Computed values

crystal & system & functional & remark & result \\
\hline
free-standing rutile (P42/mnm) TiO$_2$(110) slab with 6 cation layers & 2×1 cell, bare, 1 Mg on Ti sites and 1 O vacancy per 38 Å² cell, dopants in the outermost cation layer & r2SCAN+rVV10 & not checked against measurements & solution energy (taking up rock-salt MgO and giving off rutile TiO2) 1.115 eV per Mg; vacuum-level step change ΔΔE_vac (doped minus undoped, dopant side minus opposite side) -0.57 eV \\
unsupported (001) nanosheet comprising 6 cationic layers of m-HfO$_2$ (P21/c) & 2×1 surface cell, unpassivated surfaces, 1 Mg_Hf and 1 V_O per 53 Å² supercell, dopants in the central layers of the slab & r2SCAN on r2SCAN+rVV10 geometries & not checked against measurements & magnesium dissolution energy (rock-salt MgO in, monoclinic HfO$_2$ out) 2.048 eV per Mg; absolute change in vacuum-level offset upon doping 0.63 eV \\
polar o-phase (Pca21) ZrO$_2$ (100) film with 6 layers of metal ions and vacuum on both sides & polar axis c, 1×2 cell, bare, 1 Mg for Zr and 1 O vacancy per 51 Å² cell, dopants in the middle layers & r2SCAN+rVV10 & not checked against measurements; the doped film is only metastable; includes a rearrangement of a face & magnesium dissolution energy (rock-salt MgO in, monoclinic ZrO$_2$ out) 1.634 eV per Mg; absolute change in vacuum-level offset upon doping 0.17 eV \\